Simulation summary

C2SiV (P3m1) by PET-MAD-S 1.6 (machine-learned potential) -> incompressibility 211 GPa
wurtzite AlAs (P63mc), fixed GaAs cell by GFN1-xTB (tight binding) -> incompressibility 34 GPa [lab value: unstrained AlAs (zincblende, F-43m): bulk modulus = 77 GPa]
AlBi2O6Sc (P-6m2) by SevenNet-0 (machine-learned potential) -> incompressibility 151 GPa
ordered AgIn0.5Ga0.5Te2 (Fmm2) by PET-OMAD-S (machine-learned potential) -> incompressibility 45 GPa